PBEsol on r2SCAN+rVV10 geometries predicts that Mg-for-Ga substitution at the (21-30) 180° domain wall of wurtzite-structure GaN (IDB* domain wall, kink-to-kink distance 2½ cells, step carried by the kinks already present, charge state q = -1, planar defect density of 1 per 87 Å² of wall) (remark: not checked against measurements; uncorrected for its images' field, which can attract the wall) has an E_bind (defect–wall, positive when attractive) of 0.080 eV and a defect energy offset between the two domains, magnitude of 0.000 eV.